transition-state theory on optB88-vdW//r²SCAN+rVV10 run on amorphous SiO2 with 4.1 OH per nm², reaction O-H* + RuO4 → O-RuO3(OH)* at a full inhibitor layer of 2,2,6,6-tetramethyl-3,5-heptanedione (enol) (bound by Hthd + OH* → C11H19O2* + H2O; 1.4 per nm²), less one molecule per cell,, 1.45 nm² cell, gas at 10 Pa (remark: not checked against measurements; one patch of a glass that a learned potential made; the slab has a lower form; with estimated vibrations) finished: log10 of the first-order rate constant for reaction of the adsorbed species, in s⁻¹, at 250 °C = 0.5